We ran DFT (PBEsol) on AlGe₉Si₂ [P1̄, #2] (dopants on mutually distant sites) (remark: doubtful) and found that its pairwise interaction energy ΔE_int (positive = repulsive) is 0.070 eV.
We ran PET-OMAD-S (machine-learned potential) on Cu2CdGeS3Se [Cm] and found that its bulk modulus B0 is 73 GPa.
When a (100) thin film of GaAuNi₂ (around 9 Å in thickness, indices relative to the ordered structure's axes, outermost Ni exchanged for Co) is calculated with optB88-vdW, the calculated band gap is 0.00 eV.
We ran PBEsol+D3 on the (100) surface of Zn₂CdSeTe₂ [I4̄m2, #119] (10.7 Å thick film) and found that its E_vac − E_CBM is 3.81 eV.
When the (001) surface of Nb₄Ta [I4/m, #87] (4.9 Å thick film) is calculated with hybrid DFT (HSE06), the WF is 3.67 eV.
We ran DFT (PBEsol) on a (010) thin film of Mg₂BN₂Br (roughly 10 angstroms thick) and found that its E_vac − E_CBM is 2.93 eV.
We ran hybrid DFT (HSE06) on the (010) surface of In5As2Sb3 [Imm2] (11.2 Å film) and found that its calculated band gap is 0.95 eV. Experimentally, bulk InAs0.4Sb0.6 (alloy, F-43m) has an optical gap of 0.1 eV (298 K, approximate composition of gap minimum; may be raised by Moss-Burstein shift, optical absorption).
When Os_U in double perovskite ZnUBa₂O₆ (site fraction 1/4) is calculated with DFT (PBEsol), the total magnetization of the cell is 2 μ_B.
We ran DFT (r2SCAN) on PdNi3GeSi [P3m1] and found that its calculated band gap is 0.00 eV.
We ran r²SCAN-L on neutral V_Ni in NiTaGe [P6̄2m, #189] (supercell size: 27 atoms) and found that its DOS near EF (about ±0.4 eV) is 0.613 states/eV per atom.
We ran DFT (r2SCAN) on neutral V_Ta in TaGaO₄ [Pnc2, #30] (supercell size: 24 atoms) and found that its total magnetization of the cell is 5 μ_B and its maximum local spin moment is 0.962 μ_B.
When the (112̄0) surface of Ni₂CoSr [R3̄m, #166] (4.0 Å thick film) is calculated with DFT (r2SCAN), the DOS near EF (about ±0.2 eV) is 0.714 states/eV per atom, the electron spin polarization in an energy window around EF is -47.86 % and the maximum local spin moment is 2.055 μ_B.